compound; symmetry; case; method; maximum local spin moment [μB]; energy relative to the unstrained structure [meV per atom]; mean in-plane stress σ_∥ (positive = tensile) [GPa]
orthorhombic potassium sodium nickel fluoride KNaNiF4; Fmm2, No. 42; (110) biaxial strain, ε = -2%; DFT (r2SCAN); 1.700; 4.010; -2.142